Calculated properties

With HSE06, we obtain for an O self-interstitial neighboring H at an interstitial site in monoclinic Ga2O3 (lowest formation energy configuration for each q) (remark: not checked against measurements) a formation enthalpy change ΔHf of the defect (q = -1, EF = E_VBM) at -1.5% hydrostatic volumetric strain of 276 meV, a formation enthalpy change ΔHf of the defect (q = -1, EF = E_VBM) at +1.5% hydrostatic volumetric strain of -267 meV, a formation energy at -2% (001) biaxial strain relative to the unstrained crystal, charge state -1, Fermi level at the valence band maximum of 571 meV, a formation energy at +2% (001) biaxial strain relative to the unstrained crystal, charge state -1, Fermi level at the valence band maximum of -630 meV, a ΔE^f (q = -1, EF = Ev, σ ∥ [100], ε = -1%) of 70 meV and a ΔE^f (q = -1, EF = Ev, σ ∥ [100], ε = +1%) of -65 meV. Calculations on C on a lattice site neighboring Al on a lattice site in Si-I (lowest formation energy configuration for each q) with HSE06 yield a formation enthalpy change ΔHf of the defect (q = -1, EF = E_VBM) at -1.5% hydrostatic volumetric strain of -194 meV, a formation enthalpy change ΔHf of the defect (q = -1, EF = E_VBM) at +1.5% hydrostatic volumetric strain of 185 meV, a formation energy shift for q = -1 at EF = EV under -2% in-plane biaxial strain on (001), energetically preferred orientation of -432 meV, a formation energy shift for q = -1 at EF = EV under +2% in-plane biaxial strain on (001), energetically preferred orientation of 132 meV, an E_form(ε = -1%) − E_form(ε = 0), uniaxial σ ∥ [110], q = -1, EF = EV, lowest-energy orientation of -154 meV and an E_form(ε = +1%) − E_form(ε = 0), uniaxial σ ∥ [110], q = -1, EF = EV, lowest-energy orientation of 29 meV. With HSE06, we obtain for a N dopant on an O site neighboring a Mg dopant on a Hf site in baddeleyite-type HfO2 (lowest formation energy configuration for each q) (remark: not checked against measurements) a formation enthalpy change ΔHf of the defect (q = +1, EF = E_VBM) at -1.5% hydrostatic volumetric strain of 53 meV, a formation enthalpy change ΔHf of the defect (q = +1, EF = E_VBM) at +1.5% hydrostatic volumetric strain of -60 meV, a formation energy at +2% (001) biaxial strain relative to the unstrained crystal, charge state +1, Fermi level at the valence band maximum of -317 meV, a ΔE^f (q = +1, EF = Ev, σ ∥ [100], ε = -1%) of 76 meV and a ΔE^f (q = +1, EF = Ev, σ ∥ [100], ε = +1%) of -85 meV. With HSE06, we obtain for a C-site vacancy neighboring a P dopant on a Si site in 3C-SiC (F-43m) (lowest formation energy configuration for each q) (remark: not checked against measurements) a formation enthalpy change ΔHf of the defect (q = +1, EF = E_VBM) at -1.5% hydrostatic volumetric strain of -58 meV, a formation enthalpy change ΔHf of the defect (q = +1, EF = E_VBM) at +1.5% hydrostatic volumetric strain of 45 meV, a formation energy shift for q = +1 at EF = EV under +2% in-plane biaxial strain on (001), energetically preferred orientation of 169 meV, an E_form(ε = -1%) − E_form(ε = 0), uniaxial σ ∥ [110], q = +1, EF = EV, lowest-energy orientation of -51 meV and an E_form(ε = +1%) − E_form(ε = 0), uniaxial σ ∥ [110], q = +1, EF = EV, lowest-energy orientation of -31 meV. Calculations on a Ga dopant on a Zr site in monoclinic ZrO2 (P21/c) (lowest formation energy configuration for each q) with HSE06 (remark: not checked against measurements) yield a formation enthalpy change ΔHf of the defect (q = -1, EF = E_VBM) at -1.5% hydrostatic volumetric strain of -34 meV, a formation enthalpy change ΔHf of the defect (q = -1, EF = E_VBM) at +1.5% hydrostatic volumetric strain of 45 meV, a formation energy at -2% (001) biaxial strain relative to the unstrained crystal, charge state -1, Fermi level at the valence band maximum of -159 meV, a formation energy at +2% (001) biaxial strain relative to the unstrained crystal, charge state -1, Fermi level at the valence band maximum of 129 meV, a ΔE^f (q = -1, EF = Ev, σ ∥ [100], ε = -1%) of 16 meV and a ΔE^f (q = -1, EF = Ev, σ ∥ [100], ε = +1%) of -13 meV. Calculations on Y on a lattice site in hexagonal close-packed Ru with PBEsol (remark: this method missed its lab check) yield a hydrostatic strain-induced shift in formation energy at ΔV/V = -1.5% of 297 meV, a hydrostatic strain-induced shift in formation energy at ΔV/V = +1.5% of -297 meV, a change in defect formation energy at -2% biaxial strain in the (001) plane of 451 meV, a change in defect formation energy at +2% biaxial strain in the (001) plane of -459 meV, a change in defect formation energy at -1% strain under uniaxial stress along [100] of 80 meV and a change in defect formation energy at +1% strain under uniaxial stress along [100] of -86 meV. With HSE06, we obtain for Ti on Al's site next to interstitial H in wurtzite AlN (P63mc) (in its lowest form at each charge) (remark: not checked against measurements) a change in defect formation energy at -1.5% volumetric strain under hydrostatic deformation, charge state 0 of 110 meV, a change in defect formation energy at +1.5% volumetric strain under hydrostatic deformation, charge state 0 of -107 meV, a change in defect formation energy at -2% biaxial strain in the (001) plane for charge state 0 of 174 meV, a change in defect formation energy at +2% biaxial strain in the (001) plane for charge state 0 of -197 meV, an E_form(ε = -1%) − E_form(ε = 0), uniaxial σ ∥ [100], q = 0, lowest-energy orientation of 25 meV and an E_form(ε = +1%) − E_form(ε = 0), uniaxial σ ∥ [100], q = 0, lowest-energy orientation of -38 meV. With HSE06, we obtain for H at an interstitial site neighboring a F dopant on an O site in theta-Al2O3 (lowest formation energy configuration for each q) (remark: not checked against measurements) a change in defect formation energy at -1.5% volumetric strain under hydrostatic deformation, charge state 0 of 115 meV, a change in defect formation energy at +1.5% volumetric strain under hydrostatic deformation, charge state 0 of -111 meV, a change in defect formation energy at -2% biaxial strain in the (001) plane for charge state 0 of 138 meV, a change in defect formation energy at +2% biaxial strain in the (001) plane for charge state 0 of -119 meV, a strain-induced shift in formation energy for charge state q = 0, uniaxial stress along [100], ε = -1% of 46 meV and a strain-induced shift in formation energy for charge state q = 0, uniaxial stress along [100], ε = +1% of -40 meV. Calculations on an In-site vacancy neighboring a Si dopant on a Ga site in InGaZnO4 (P2/m) (cation-ordered cell, minimum-energy defect configuration for every charge state) with HSE06 (remark: the supercell may bias an open shell's anisotropy; not checked against measurements) yield a formation enthalpy change ΔHf of the defect (q = -1, EF = E_VBM) at -1.5% hydrostatic volumetric strain of -36 meV, a formation enthalpy change ΔHf of the defect (q = -1, EF = E_VBM) at +1.5% hydrostatic volumetric strain of 20 meV, a formation energy at -2% (001) biaxial strain relative to the unstrained crystal, charge state -1, Fermi level at the valence band maximum of -358 meV, a formation energy at +2% (001) biaxial strain relative to the unstrained crystal, charge state -1, Fermi level at the valence band maximum of 127 meV, a ΔE^f (q = -1, EF = Ev, σ ∥ [100], ε = -1%) of -47 meV and a ΔE^f (q = -1, EF = Ev, σ ∥ [100], ε = +1%) of 34 meV. Calculations on a N dopant on an O site neighboring an Al dopant on a Zr site in ordered Hf0.5Zr0.5O2 (Pc) (ordered alloy, ground-state structure in each charge state) with HSE06 (remark: the supercell may bias an open shell's anisotropy; not checked against measurements) yield a formation enthalpy change ΔHf of the defect (q = +3, EF = E_VBM) at -1.5% hydrostatic volumetric strain of 29 meV, a formation enthalpy change ΔHf of the defect (q = +3, EF = E_VBM) at +1.5% hydrostatic volumetric strain of -51 meV, a formation energy at -2% (001) biaxial strain relative to the unstrained crystal, charge state +3, Fermi level at the valence band maximum of 89 meV, a formation energy at +2% (001) biaxial strain relative to the unstrained crystal, charge state +3, Fermi level at the valence band maximum of -210 meV, a ΔE^f (q = +3, EF = Ev, σ ∥ [100], ε = -1%) of 60 meV and a ΔE^f (q = +3, EF = Ev, σ ∥ [100], ε = +1%) of -55 meV. With HSE06, we obtain for an O-site vacancy neighboring an Al dopant on a La site in hexagonal La2O3 (P-3m1) (lowest formation energy configuration for each q) (remark: the supercell may bias an open shell's anisotropy; not checked against measurements) a formation enthalpy change ΔHf of the defect (q = +1, EF = E_VBM) at -1.5% hydrostatic volumetric strain of -31 meV, a formation enthalpy change ΔHf of the defect (q = +1, EF = E_VBM) at +1.5% hydrostatic volumetric strain of 8 meV, a formation energy at -2% (001) biaxial strain relative to the unstrained crystal, charge state +1, Fermi level at the valence band maximum of -417 meV, a formation energy at +2% (001) biaxial strain relative to the unstrained crystal, charge state +1, Fermi level at the valence band maximum of 363 meV, an E_form(ε = -1%) − E_form(ε = 0), uniaxial σ ∥ [100], q = +1, EF = EV, lowest-energy orientation of -26 meV and an E_form(ε = +1%) − E_form(ε = 0), uniaxial σ ∥ [100], q = +1, EF = EV, lowest-energy orientation of -6 meV. With PBEsol, we obtain for Ru on a lattice site in face-centered cubic Rh (remark: this method missed its lab check) a hydrostatic strain-induced shift in formation energy at ΔV/V = -1.5% of -5 meV, a hydrostatic strain-induced shift in formation energy at ΔV/V = +1.5% of 6 meV, a change in defect formation energy at -2% biaxial strain in the (111) plane of -6 meV, a change in defect formation energy at +2% biaxial strain in the (111) plane of 14 meV, a change in defect formation energy at -1% strain under uniaxial stress along [100] of -1 meV and a change in defect formation energy at +1% strain under uniaxial stress along [100] of 2 meV. Calculations on Sn on Ti's site in rock-salt TiN (Fm-3m) with PBEsol (remark: not checked against measurements) yield a hydrostatic strain-induced shift in formation energy at ΔV/V = -1.5% of 199 meV, a hydrostatic strain-induced shift in formation energy at ΔV/V = +1.5% of -195 meV, a change in defect formation energy at -2% biaxial strain in the (001) plane of 421 meV, a change in defect formation energy at +2% biaxial strain in the (001) plane of -420 meV, a change in defect formation energy at -1% strain under uniaxial stress along [100] of 87 meV and a change in defect formation energy at +1% strain under uniaxial stress along [100] of -88 meV. Calculations on Mo on Ta's site in Ta (Im-3m) with PBEsol (remark: this method missed its lab check) yield a hydrostatic strain-induced shift in formation energy at ΔV/V = -1.5% of -52 meV, a hydrostatic strain-induced shift in formation energy at ΔV/V = +1.5% of 51 meV, a change in defect formation energy at -2% biaxial strain in the (110) plane of -72 meV, a change in defect formation energy at +2% biaxial strain in the (110) plane of 58 meV, a change in defect formation energy at -1% strain under uniaxial stress along [100] of -8 meV and a change in defect formation energy at +1% strain under uniaxial stress along [100] of 10 meV. With HSE06, we obtain for H at an interstitial site neighboring an As dopant on a N site in hexagonal GaN (lowest formation energy configuration for each q) (remark: not checked against measurements) a formation enthalpy change ΔHf of the defect (q = -1, EF = E_VBM) at -1.5% hydrostatic volumetric strain of 402 meV, a formation enthalpy change ΔHf of the defect (q = -1, EF = E_VBM) at +1.5% hydrostatic volumetric strain of -392 meV, a formation energy at -2% (001) biaxial strain relative to the unstrained crystal, charge state -1, Fermi level at the valence band maximum of 677 meV, a formation energy at +2% (001) biaxial strain relative to the unstrained crystal, charge state -1, Fermi level at the valence band maximum of -800 meV, an E_form(ε = -1%) − E_form(ε = 0), uniaxial σ ∥ [100], q = -1, EF = EV, lowest-energy orientation of 76 meV and an E_form(ε = +1%) − E_form(ε = 0), uniaxial σ ∥ [100], q = -1, EF = EV, lowest-energy orientation of -152 meV. Calculations on B on Si's site next to interstitial F in alpha-quartz SiO2 (P3221) (in its lowest form at each charge) with HSE06 (remark: the supercell may bias an open shell's anisotropy; not checked against measurements) yield a formation enthalpy change ΔHf of the defect (q = -1, EF = E_VBM) at -1.5% hydrostatic volumetric strain of 18 meV, a formation enthalpy change ΔHf of the defect (q = -1, EF = E_VBM) at +1.5% hydrostatic volumetric strain of -19 meV, a formation energy at -2% (001) biaxial strain relative to the unstrained crystal, charge state -1, Fermi level at the valence band maximum of 31 meV, a formation energy at +2% (001) biaxial strain relative to the unstrained crystal, charge state -1, Fermi level at the valence band maximum of -54 meV, an E_form(ε = -1%) − E_form(ε = 0), uniaxial σ ∥ [100], q = -1, EF = EV, lowest-energy orientation of 0 meV and an E_form(ε = +1%) − E_form(ε = 0), uniaxial σ ∥ [100], q = -1, EF = EV, lowest-energy orientation of -33 meV. With PBEsol, we obtain for a Mn dopant on a Ru site in B2 RuAl (Pm-3m) (remark: not checked against measurements) a hydrostatic strain-induced shift in formation energy at ΔV/V = -1.5% of 3 meV, a hydrostatic strain-induced shift in formation energy at ΔV/V = +1.5% of -8 meV, a change in defect formation energy at -2% biaxial strain in the (001) plane of -14 meV, a change in defect formation energy at +2% biaxial strain in the (001) plane of -24 meV, a change in defect formation energy at -1% strain under uniaxial stress along [100] of 0 meV and a change in defect formation energy at +1% strain under uniaxial stress along [100] of -3 meV. Calculations on an As dopant on a N site in β-Si3N4 (lowest formation energy configuration for each q) with HSE06 (remark: not checked against measurements) yield a formation enthalpy change ΔHf of the defect (q = +2, EF = E_VBM) at -1.5% hydrostatic volumetric strain of 364 meV, a formation enthalpy change ΔHf of the defect (q = +2, EF = E_VBM) at +1.5% hydrostatic volumetric strain of -362 meV, a formation energy at -2% (001) biaxial strain relative to the unstrained crystal, charge state +2, Fermi level at the valence band maximum of 1316 meV, a formation energy at +2% (001) biaxial strain relative to the unstrained crystal, charge state +2, Fermi level at the valence band maximum of -1380 meV, an E_form(ε = -1%) − E_form(ε = 0), uniaxial σ ∥ [100], q = +2, EF = EV, lowest-energy orientation of 195 meV and an E_form(ε = +1%) − E_form(ε = 0), uniaxial σ ∥ [100], q = +2, EF = EV, lowest-energy orientation of -196 meV. With HSE06, we obtain for a vanadium dopant on an In site in bixbyite In2O3 (lowest formation energy configuration for each q) (remark: the supercell may bias an open shell's anisotropy; not checked against measurements) a formation enthalpy change ΔHf of the defect (q = +1, EF = E_VBM) at -1.5% hydrostatic volumetric strain of -144 meV, a formation enthalpy change ΔHf of the defect (q = +1, EF = E_VBM) at +1.5% hydrostatic volumetric strain of 138 meV, a formation energy shift for q = +1 at EF = EV under -2% in-plane biaxial strain on (001), energetically preferred orientation of -183 meV, a formation energy shift for q = +1 at EF = EV under +2% in-plane biaxial strain on (001), energetically preferred orientation of 177 meV, an E_form(ε = -1%) − E_form(ε = 0), uniaxial σ ∥ [110], q = +1, EF = EV, lowest-energy orientation of -35 meV and an E_form(ε = +1%) − E_form(ε = 0), uniaxial σ ∥ [110], q = +1, EF = EV, lowest-energy orientation of 16 meV. Calculations on P on Co's site in hcp Co (P63/mmc) with RPBE (remark: this method missed its lab check) yield a hydrostatic strain-induced shift in formation energy at ΔV/V = -1.5% of -21 meV, a hydrostatic strain-induced shift in formation energy at ΔV/V = +1.5% of 17 meV, a change in defect formation energy at -2% biaxial strain in the (001) plane of -53 meV, a change in defect formation energy at +2% biaxial strain in the (001) plane of -7 meV, a change in defect formation energy at -1% strain under uniaxial stress along [100] of -7 meV and a change in defect formation energy at +1% strain under uniaxial stress along [100] of -1 meV. With HSE06, we obtain for an Al dopant on an Y site in bixbyite Y2O3 (lowest formation energy configuration for each q) (remark: the supercell may bias an open shell's anisotropy; unreliable, as a carrier is only weakly bound; not checked against measurements) a formation enthalpy change ΔHf of the defect (q = -1, EF = E_VBM) at -1.5% hydrostatic volumetric strain of -141 meV, a formation enthalpy change ΔHf of the defect (q = -1, EF = E_VBM) at +1.5% hydrostatic volumetric strain of 129 meV, a formation energy shift for q = -1 at EF = EV under -2% in-plane biaxial strain on (001), energetically preferred orientation of -256 meV, a formation energy shift for q = -1 at EF = EV under +2% in-plane biaxial strain on (001), energetically preferred orientation of 78 meV, an E_form(ε = -1%) − E_form(ε = 0), uniaxial σ ∥ [110], q = -1, EF = EV, lowest-energy orientation of -68 meV and an E_form(ε = +1%) − E_form(ε = 0), uniaxial σ ∥ [110], q = -1, EF = EV, lowest-energy orientation of -11 meV. Calculations on a K dopant on a Zn site in wurtzite ZnO (P63mc) (lowest formation energy configuration for each q) with HSE06 (remark: not checked against measurements) yield a change in defect formation energy at -1.5% volumetric strain under hydrostatic deformation, charge state 0 of 198 meV, a change in defect formation energy at +1.5% volumetric strain under hydrostatic deformation, charge state 0 of -197 meV, a change in defect formation energy at -2% biaxial strain in the (001) plane for charge state 0 of 277 meV, a change in defect formation energy at +2% biaxial strain in the (001) plane for charge state 0 of -324 meV, an E_form(ε = -1%) − E_form(ε = 0), uniaxial σ ∥ [100], q = 0, lowest-energy orientation of 33 meV and an E_form(ε = +1%) − E_form(ε = 0), uniaxial σ ∥ [100], q = 0, lowest-energy orientation of -50 meV. With HSE06, we obtain for a zirconium–oxygen divacancy in zircon (ZrSiO4) (lowest formation energy configuration for each q) (remark: not checked against measurements) a formation enthalpy change ΔHf of the defect (q = -2, EF = E_VBM) at -1.5% hydrostatic volumetric strain of 187 meV, a formation enthalpy change ΔHf of the defect (q = -2, EF = E_VBM) at +1.5% hydrostatic volumetric strain of -235 meV, a formation energy at -2% (001) biaxial strain relative to the unstrained crystal, charge state -2, Fermi level at the valence band maximum of 57 meV, a formation energy at +2% (001) biaxial strain relative to the unstrained crystal, charge state -2, Fermi level at the valence band maximum of -314 meV, an E_form(ε = -1%) − E_form(ε = 0), uniaxial σ ∥ [100], q = -2, EF = EV, lowest-energy orientation of -6 meV and an E_form(ε = +1%) − E_form(ε = 0), uniaxial σ ∥ [100], q = -2, EF = EV, lowest-energy orientation of -99 meV. Calculations on Re on a lattice site in cubic diamond (C) (lowest formation energy configuration for each q) with HSE06 yield a change in defect formation energy at -1.5% volumetric strain under hydrostatic deformation, charge state 0 of 640 meV, a change in defect formation energy at +1.5% volumetric strain under hydrostatic deformation, charge state 0 of -623 meV, a ΔEf at -2% biaxial strain in the (001) plane, lowest-energy defect orientation, q = 0 of 1385 meV, a ΔEf at +2% biaxial strain in the (001) plane, lowest-energy defect orientation, q = 0 of -1533 meV, an E_form(ε = -1%) − E_form(ε = 0), uniaxial σ ∥ [110], q = 0, lowest-energy orientation of 336 meV and an E_form(ε = +1%) − E_form(ε = 0), uniaxial σ ∥ [110], q = 0, lowest-energy orientation of -381 meV.